First-principles data

chalcopyrite BeSiAs₂ / r²SCAN / computed minimum direct energy gap 1.34 eV
CdTa2O6 (Pnma) / HSE06 / computed minimum direct energy gap 5.11 eV
Dy₆SbO₁₂ (R-3) / HSE06 (remark: 4f levels left out) / computed minimum direct energy gap 1.59 eV
KNbO3 (Amm2) / HSE06 / computed minimum direct energy gap 4.36 eV